Simulation summary

(11$\bar{2}$0)-oriented Co$_{6}$GaGe surface [P$\bar{6}$m2] / r2SCAN meta-GGA / work function 4.5 eV
(111)-oriented Bi$_{3}$CuO$_{6}$ surface [P2/m] / r²SCAN+U+rVV10 / surface energy 0.6 J/m2
CoGe$_{2}$Mn [P2$_{1}$/m] / r2SCAN meta-GGA / density 7.40 g/cm³ / energy above competing phases 100 meV/atom / cohesive energy 4.01 eV/atom / states at Fermi level 0.48 per eV per atom
AlHTe [C2/m] / r²SCAN+rVV10 / energy of formation -0.3 eV/atom
BaNbO$_{4}$Rb [Pnma] / r2SCAN meta-GGA / density 4.67 g/cm³ / energy above competing phases -5 meV/atom / cohesive energy 5.80 eV/atom
B$_{2}$FeNb [Pnma] / DFT (PBEsol) / energy of formation -0.7 eV/atom
GeIrNa$_{2}$O$_{6}$ [P2$_{1}$/c] / HSE06 hybrid DFT / calculated band gap 1.6 eV
Be$_{3}$N$_{4}$W [Pmn2$_{1}$] / r2SCAN meta-GGA / bulk modulus 192 GPa
(10$\bar{1}$1)-oriented Mn$_{4}$Os$_{3}$Tc surface [P$\bar{6}$m2] / r2SCAN meta-GGA / surface energy 2.6 J/m2
Rb3S2F [P4/mmm] / derived from G0W0 from HSE06 / widening of HSE06's gap by G0W0 1.77 eV
Mg$_{3}$P$_{4}$W [P$\bar{3}$] / r²SCAN+rVV10 / density 4.10 g/cm³ / energy above competing phases 145 meV/atom / cohesive energy 4.02 eV/atom / states at Fermi level 0.04 per eV per atom
BPtY [Pbca] / r2SCAN meta-GGA / net moment 0.0 μB/atom
hcp iron monohydride [P6$_{3}$/mmc] / r2SCAN meta-GGA / volume 7 Å³/atom
Al$_{2}$B$_{3}$O$_{12}$Sc$_{3}$ [Ia$\bar{3}$d] / r2SCAN meta-GGA / energy of formation -3.2 eV/atom
Cu$_{2}$Se$_{3}$ [R$\bar{3}$m] / r²SCAN+rVV10 / volume 20 Å³/atom
N$_{3}$TaTi [Cmcm] / r2SCAN meta-GGA / density 7.24 g/cm³ / energy above competing phases 183 meV/atom / cohesive energy 6.69 eV/atom
NaO$_{6}$V$_{2}$Y [Pmc2$_{1}$], bands: r2scan, kelvin: 600 / r²SCAN+DMFT on the frontier bands at 600 K, paramagnetic / paramagnet's gap by DMFT on the frontier bands 0.0 eV
Ir$_{4}$Si$_{3}$ [R$\bar{3}$m] / r2SCAN meta-GGA / volume 14 Å³/atom
(010)-oriented C$_{5}$TaTc$_{4}$WZr$_{4}$ surface [Pmmn] / r2SCAN meta-GGA / work function 4.1 eV
BiSb$_{2}$Se$_{5}$ [C2/m] / r²SCAN+rVV10 / volume 29 Å³/atom
Ag$_{2}$F$_{4}$Sr [I4/mmm] / HSE06 hybrid DFT / calculated least direct gap 2.08 eV / calculated band gap with spin-orbit coupling 1.91 eV
Co$_{2}$Mn$_{6}$Ti$_{3}$Zr [P3m1] / r2SCAN meta-GGA / volume 15 Å³/atom
Co2InAlO6 [Pna21] / r²SCAN+U / density 5.95 g/cm³
InN$_{3}$Zn$_{3}$ [P4$_{2}$/nmc] / r2SCAN meta-GGA / volume 13 Å³/atom
Mo16Co13Si19 [Amm2], (111) surface, no spin / r2SCAN meta-GGA / surface energy 2.4 J/m2
C$_{3}$TaTi$_{2}$ [Pnma] / r2SCAN meta-GGA / shear modulus 220 GPa / Young's modulus 527 GPa
NbS$_{3}$V [P$\bar{6}$m2] / r²SCAN+rVV10 / net moment 0.0 μB/atom
Sr3Sc2O7 [I4/mmm] / r2SCAN meta-GGA / volume 14 Å³/atom
Mg$_{3}$NiSb [P6$_{3}$/m] / r²SCAN+rVV10 / energy of formation -0.2 eV/atom
FeCo2B [Cmcm] / r2SCAN meta-GGA / bulk modulus 226 GPa
CoHfS$_{3}$ [C2/m] / r²SCAN+rVV10 / density 5.39 g/cm³ / energy above competing phases 108 meV/atom / cohesive energy 5.35 eV/atom
V2GaC [P63/mmc], (0001) surface / r2SCAN meta-GGA / surface energy 2.5 J/m2